## Y5Zr3N8 (R-3m), interstitial P
DFT (r2SCAN) results
change in total magnetic moment of the cell on adding one P atom: 0.00 Bohr magnetons